Computed values

Crystal & System & Method & Remark & Energy relative to AbC AccA stacking [meV per unit cell] \\
\hline
bilayer of GaSe-type Ga2SSe (Se-Ga-Ga-S from the bottom) on ZrS2 in AbC CbbC stacking & sites labeled bottom to top, uppercase for anions and lowercase for cations, strained to the same lattice parameter & HSE06-D3(BJ) on r²SCAN+rVV10 geometries & not checked against measurements; sensitive to the layer spacing, which this method didn't relax & 106.27 \\